Computed values

compound; case; method; surface energy per unit area [J/m^2]
rhombohedral In2O3; (0001) facet, d_slab = 4.9 Å; PET-MAD-S 1.6 (machine-learned potential); 1.4